DFT results

PbSn (space group R-3m) ((10-10)-plane biaxial strain: -3%) was studied in DFT (LDA), where its softest optical mode frequency at q = 0 (negative if unstable) equals 33.39 cm⁻¹.
Within SevenNet-0 (machine-learned potential), Ca3PbF8 (space group Pm-3m) is found to have a softest optical mode frequency at q = 0 (negative if unstable) of 74.66 cm⁻¹.
Within DFT-PBEsol, RuCoSi2 (space group P4/mmm) is found to have a softest optical mode frequency at q = 0 (negative if unstable) of 133.8 cm⁻¹.
Within DFT-PBEsol, rubidium aluminate (RbAlO2) (space group Fd-3m) is found to have a softest optical mode frequency at q = 0 (negative if unstable) of -143.0 cm⁻¹ and a mean high-frequency relative permittivity of 2.842.
Pb2HfSnO6 (space group I4/m) was studied in MACE-MPA-0 (machine-learned potential), where its softest optical mode frequency at q = 0 (negative if unstable) equals -78.75 cm⁻¹.
Within MACE-MPA-0 (machine-learned potential), LaFeIn2 (space group Cmmm) is found to have a softest optical mode frequency at q = 0 (negative if unstable) of 33.24 cm⁻¹.
LaScSb4 (space group Amm2) was studied in PET-OMat-S (machine-learned potential), where its softest optical mode frequency at q = 0 (negative if unstable) equals -28.50 cm⁻¹.
Within DFT-PBEsol, ordered Ge0.75Si0.25 (space group R3m) (-2.25% biaxial strain parallel to (0001), zero out-of-plane strain) is found to have a softest optical mode frequency at q = 0 (negative if unstable) of 63.95 cm⁻¹.
TaWCSi (space group R3m) was studied in PET-OMAD-S (machine-learned potential) (remark: doubtful: it relaxed to a cell whose proportions differ from the given one's by over 8%), where its softest optical mode frequency at q = 0 (negative if unstable) equals 101.9 cm⁻¹.
Pb2BiNbO6 (space group P4/mmm) was studied in MACE-MPA-0 (machine-learned potential), where its softest optical mode frequency at q = 0 (negative if unstable) equals -264.9 cm⁻¹.
Within MEAM (force field), MnFe2Ni3 (space group C2/m) is found to have a softest optical mode frequency at q = 0 (negative if unstable) of 130.9 cm⁻¹.
Within MACE-MPA-0 (machine-learned potential), PtCo5Pd2 (space group P3m1) is found to have a softest optical mode frequency at q = 0 (negative if unstable) of 31.69 cm⁻¹.
Within PET-OMat-S (machine-learned potential), K2LiTe3 (space group Cmcm) is found to have a softest optical mode frequency at q = 0 (negative if unstable) of -96.39 cm⁻¹.
Within DFT-PBEsol, Li3Pb (space group Fm-3m) is found to have a softest optical mode frequency at q = 0 (negative if unstable) of 199.3 cm⁻¹.
Within PET-MAD-S 1.6 (machine-learned potential), ordered Na0.8Li0.2H (space group I4/mmm) is found to have a softest optical mode frequency at q = 0 (negative if unstable) of -212.2 cm⁻¹.
Within DFT-PBE, ordered Na0.5Li0.5NbO3 (space group R3) is found to have a softest optical mode frequency at q = 0 (negative if unstable) of 123.8 cm⁻¹.